Formula & Space group & Functional & Result \\
\hline
Y$_3$CuSe$_6$ & P2$_1$/m, monoclinic & r2SCAN shifted to the HSE06 gap & b-axis refractive index at 589 nm 2.83; RI at 589 nm (vibration direction 40° from a) 2.99; refractive index at 589 nm at 40° to the c axis 3.03 \\
RbFePdF$_6$ & P312, trigonal & r2SCAN+U shifted to the HSE06 gap & real part of the refractive index at 589 nm with the electric field perpendicular to c 1.54; refractive index n$_c$ at 589 nm 1.48 \\
KTlF$_3$ & P$\bar{1}$, triclinic & r2SCAN shifted to the HSE06 gap & RI at 589 nm (vibration direction 32° from a) 1.65; refractive index n$_c$ at 589 nm 1.65; refractive index at 589 nm for light polarized at 43° to b 1.67 \\
RbLiUTe$_3$ & Cmcm, orthorhombic & r2SCAN+rVV10 shifted to the HSE06 gap & n$_a$(589 nm) 3.34; b-axis refractive index at 589 nm 2.55; refractive index n$_c$ at 589 nm 3.85 \\
Ra2H2S & P-3m1 & r2SCAN+rVV10 shifted to the HSE06 gap & real part of the refractive index at 589 nm with the electric field perpendicular to c 2.02; refractive index n$_c$ at 589 nm 2.04 \\
Li$_3$Tl$_3$CdBr$_8$ & R$\bar{3}$m, rhombohedral & r2SCAN+rVV10 shifted to the HSE06 gap & real part of the refractive index at 589 nm with the electric field perpendicular to c 2.07; refractive index n$_c$ at 589 nm 2.19 \\
K$_5$CoO$_2$S & P4/mmm, tetragonal & r2SCAN+rVV10 shifted to the HSE06 gap & real part of the refractive index at 589 nm with the electric field perpendicular to c 1.97; refractive index n$_c$ at 589 nm 1.76 \\
Zn(O$_2$)F$_2$ & P2/c, monoclinic & r2SCAN+rVV10 shifted to the HSE06 gap & b-axis refractive index at 589 nm 1.44; refractive index n$_c$ at 589 nm 1.45; n$_a$(589 nm) 1.54 \\
SrBi$_2$S$_4$ & R$\bar{3}$m, rhombohedral & r2SCAN+rVV10 shifted to the HSE06 gap & real part of the refractive index at 589 nm with the electric field perpendicular to c 3.47; refractive index n$_c$ at 589 nm 3.14 \\
Cs$_2$TcOBr$_5$ & I4mm, tetragonal & r2SCAN+rVV10 shifted to the HSE06 gap & real part of the refractive index at 589 nm with the electric field perpendicular to c 2.07; refractive index n$_c$ at 589 nm 2.06 \\
LuScS2Cl2 & Pmm2 & r2SCAN+rVV10 shifted to the HSE06 gap & n$_a$(589 nm) 2.26; b-axis refractive index at 589 nm 2.41; refractive index n$_c$ at 589 nm 2.13 \\
RuBr$_3$Cl & Cmcm, orthorhombic & r2SCAN+rVV10 shifted to the HSE06 gap & n$_a$(589 nm) 2.96; b-axis refractive index at 589 nm 3.83; refractive index n$_c$ at 589 nm 3.65 \\